Computed values

- TiRuAl5 (space group P4/mmm), Au substituting for Ru, 1 in 4: DFT (PBEsol) density of states within about 0.4 eV of the Fermi level 0.440 states/eV per atom
- tetragonal Ag-Cu compound Ag7Cu (space group P4/mmm, #123), V_Cu⁰, 32-atom cell: DFT (PBEsol) density of states within about 0.4 eV of the Fermi level 0.285 states/eV per atom
- Mg3RhPd2Ga3 (space group P-62m), neutral Mg vacancy, 27-atom cell: DFT (PBEsol) density of states within about 0.4 eV of the Fermi level 0.419 states/eV per atom
- Fe6Co3Pt2Ni (space group P4mm), Ir substituting for Co (14-fold site), 16.7% Ir: r2SCAN meta-GGA (remark: doubtful: it relaxed to a cell whose proportions differ from the given one's by over 8%) density of states within about 0.4 eV of the Fermi level 0.656 states/eV per atom, spin polarisation near the Fermi level -62.50 %, net spin moment of the cell 50.62 μB, largest spin moment on one atom 3.358 μB
- hexagonal tungsten molybdenum carbide W2Mo5C7 (space group P-6m2, #187), Si_C (site 2 of 4), 14.3% Si: mBEEF density of states within about 0.4 eV of the Fermi level 0.317 states/eV per atom
- orthorhombic lanthanum scandium carbide LaScC (space group Pmmn, #59), V_C⁰, 36-atom cell: r2SCAN+SOC (remark: doubtful: the average over energy may be far from the value at the Fermi level itself, and can even change the other way) density of states within about 0.4 eV of the Fermi level 0.852 states/eV per atom
- MnAl (space group Pm-3m), Pt substituting for Al, 1 in 16: HSE06 hybrid DFT density of states within about 0.4 eV of the Fermi level 0.326 states/eV per atom, spin polarisation near the Fermi level -47.44 %, net spin moment of the cell 59.16 μB, largest spin moment on one atom 3.894 μB
- BaMgAg2In (space group I-4m2), Cs substituting for Ba, 1 in 5: r2SCAN meta-GGA density of states within about 0.4 eV of the Fermi level 0.529 states/eV per atom
- tetragonal yttrium titanium niobium germanide Y2TiNbGe2 (space group P-4m2, #115), V_Y⁰, 24-atom cell: DFT-LDA density of states within about 0.4 eV of the Fermi level 0.871 states/eV per atom
- orthorhombic tantalum molybdenum selenide TaMo3Se8 (space group Imm2, #44), Bi_Mo (site 2 of 2), 1 in 6: MS-PBEl density of states within about 0.4 eV of the Fermi level 0.481 states/eV per atom
- NiAs-type AlAs (space group P63/mmc), S substituting for As, 16.7% S: HSE12 density of states within about 0.4 eV of the Fermi level 0.132 states/eV per atom
- tetragonal barium bismuth phosphide Ba4BiP (space group P4/mmm, #123): WC density of states within about 0.4 eV of the Fermi level 1.032 states/eV per atom